Simulation summary

With DFT-r2SCAN, we obtain for In2SiCl6 in Fm-3m a r2SCAN-calculated ε_inf of 4.19. Calculations on Li2Cu2HfS4 in P222 with DFT-PBE yield a density of 4.16 g/cm³, an energy above the lowest-energy combination of other phases of 55 meV per atom and a cohesive energy E_c of 4.19 eV per atom.